Computed values

Task: estimate the DFT-PBEsol result for Sn₄Ag₃ in No. 12.
Answer: compression modulus 72 GPa

Task: estimate the HSE12 result for a (100) slab of NaO₂Cl in No. 15 (8.7 Å thick film).
Answer: VBM depth below vacuum 6.48 eV

Task: estimate the DFT-HSE06 result for a neutral Al vacancy (5-fold site) in Sr2Pt4GaAl3 in P-4m2 (30-atom cell).
Answer: N(E) within ~0.4 eV of EF 0.378 states/eV per atom

Task: estimate the DFT-r2SCAN result for Pt substituting for Ta in 1T-TaS2 in P-3m1 (1 in 9) (remark: doubtful: it includes the strain energy of another functional's geometry).
Answer: energy of substitution 2.90 eV

Task: estimate the DFT-r2SCAN result for a (101̄0) slab of Ag₃RhCa₄ in No. 166 (5.8 Å thick film).
Answer: theoretical band-gap energy 0.00 eV

Task: estimate the DFT (LDA) result for Si substituting for C in Ti6CSb2 in P-62m (1 in 6).
Answer: N(E) within ~0.4 eV of EF 0.911 states/eV per atom

Q: What does DFT-HSE06 give for a neutral Ti-on-Al antisite defect in AlRu₄Ti₅ in No. 123 (40-atom simulation cell)?
A: The N(E) within ~0.4 eV of EF is 0.300 states/eV per atom.

Q: What does DFT-HSE06 give for a (110) slab of Al₅NiRh₂Ru₂ in No. 99 (6.3 Å thick film)?
A: The vacuum work function is 4.78 eV.

Task: estimate the HSEsol result for Mg2CdZn2O5 in R-3m.
Answer: theoretical largest Eg near the Fermi energy 3.126 eV and theoretical energy of the lowest unoccupied state relative to the highest occupied state 3.126 eV

Task: estimate the HISS result for Al₂GaN₂P in No. 156.
Answer: N(E) within ~0.4 eV of EF 0.029 states/eV per atom

Q: What does DFT-r2SCAN give for substitutional Ba on the K site in β1-ThK₂F₆ (1-in-12 replacement)?
A: The a is 6.582 Å, the c lattice constant is 3.834 Å, the mean dopant-site bond length (CN = 9) is 2.704 Å and the per-atom volume change ΔV/V0 is 1.058 %.

Q: What does DFT-PBEsol give for a (110) slab of NiPt₅Fe₄ in No. 123 (7.6 Å thick film)?
A: The mean nearest-neighbour distance is 2.595 Å, the extent of the slab's atomic coordinates along the surface normal is 5.664 Å and the shortest interatomic distance is 2.562 Å.

Q: What does MS-PBEl give for a (110) slab of PdV₅ in No. 12 (11.4 Å thick film) (remark: doubtful: it includes the strain energy of another functional's geometry)?
A: The surface energy γ is 2.68 J/m^2.

Q: What does rMS-RPBEl give for the (10-11) surface of Mg8ScPt6 in R-3 (12.3 Å film) (remark: doubtful: it includes the strain energy of another functional's geometry)?
A: The surface energy γ is 1.21 J/m^2.

Q: What does DFT-PBEsol give for a (100) slab of Co₂CaP₂ in No. 139 (5.7 Å thick film)?
A: The N(E) within ~0.2 eV of EF is 0.508 states/eV per atom and the maximum local spin moment is 0.000 μ_B.

Task: estimate the DFT-HSE06 result for SnZrS₃Se in No. 1.
Answer: N(E) within ~0.4 eV of EF 0.042 states/eV per atom

Task: estimate the DFT-PBEsol result for a (100) slab of AlAu₂Ca₂ in No. 15 (19.7 Å thick film).
Answer: N(E) within ~0.2 eV of EF 0.565 states/eV per atom

Task: estimate the DFT-r2SCAN result for a neutral interstitial C atom in rhombohedral polonium (32-atom simulation cell).
Answer: N(E) within ~0.4 eV of EF 0.580 states/eV per atom

Q: What does DFT-HSE06 give for Mn substituting for Se in trigonal Se in P3121 (3.7% Mn) (remark: doubtful: the moment doesn't fit the electron count, so bands are partly filled on this k-mesh)?
A: The theoretical energy of the lowest unoccupied state relative to the highest occupied state is 0.000 eV, the net magnetic moment of the simulation cell (spin only) is 3.5 μ_B and the maximum local spin moment is 4.004 μ_B.

Q: What does rMS-RPBEl give for substitutional In on the Au site in Au₂Nb in No. 191 (1-in-18 replacement) (remark: doubtful: it includes the strain energy of another functional's geometry)?
A: The energy of substitution is 0.84 eV.

Task: estimate the DFT-r2SCAN result for Cu₈AuNi₂ in No. 12.
Answer: volume per atom 11.8 Å³ per atom

Task: estimate the DFT (LDA) result for substitutional As on the S site in SiSSe in No. 12 (doped with 10% arsenic).
Answer: net magnetic moment of the simulation cell (spin only) 1 μ_B and maximum local spin moment 0.732 μ_B

Q: What does HSEsol give for neutral interstitial Bi in BiSn₄In₁₀ in No. 87 (30-atom simulation cell)?
A: The N(E) within ~0.4 eV of EF is 0.427 states/eV per atom.

Q: What does PET-OMAD-S (machine-learned potential) give for Hg2Zn3Se2S2Te in Pm?
A: The Voigt–Reuss–Hill shear modulus is 20.24 GPa, the modulus of elasticity (Hill average) is 54.23 GPa, the frequency of the highest optical mode at Γ in the computed cell is 305.0 cm^-1, the mixing enthalpy with respect to R3m Hg₂Zn₃Se₄Te and R3m Hg₂Zn₃S₄Te is 2.940 meV atom⁻¹, the Poisson's ratio (Voigt–Reuss–Hill average) is 0.340 and the longitudinal wave speed cL in a polycrystal is 3.609 km/s.

Q: What does PET-MAD-S 1.6 (machine-learned potential) give for AgLaF₄ in No. 123?
A: The compression modulus is 72 GPa.

Task: estimate the optB88-vdW result for a (101)-oriented film of Ag₂AuMg₃ (approx. thickness: 9 Å, orientation: {310} (parent cubic basis)).
Answer: vacuum work function 3.89 eV

Q: What does DFT-r2SCAN give for Zr2NbSi2 in P4/mbm?
A: The N(E) within ~0.4 eV of EF is 0.462 states/eV per atom.

Task: estimate the DFT-PBEsol result for Al₄Fe₅Si in No. 123.
Answer: compression modulus 202 GPa

Task: estimate the vdW-DF3-opt2 result for a (101) slab of AlAg₆ in No. 139 (8.7 Å thick film).
Answer: theoretical band-gap energy 0.00 eV

Task: estimate the DFT-PBEsol result for ZrTiV3Ir in R3m.
Answer: N(E) within ~0.4 eV of EF 0.831 states/eV per atom, Voigt–Reuss–Hill shear modulus 74.37 GPa, modulus of elasticity (Hill average) 198.1 GPa, mixing enthalpy with respect to R3̄m Zr₂V₃Ir and R3̄m Ti₂V₃Ir 7.569 meV atom⁻¹, Poisson's ratio (Voigt–Reuss–Hill average) 0.332 and longitudinal wave speed cL in a polycrystal 5.812 km/s

Q: What does DFT-r2SCAN give for VHf₆As₂ in No. 189?
A: The a is 7.363 Å, the c lattice constant is 3.682 Å, the crystal density is 12.22 g/cm^3, the mean nearest-neighbour distance is 2.745 Å and the shortest interatomic distance is 2.602 Å.

Task: estimate the WC result for MoP₂ (molybdenum diphosphide) in No. 36.
Answer: N(E) within ~0.4 eV of EF 0.181 states/eV per atom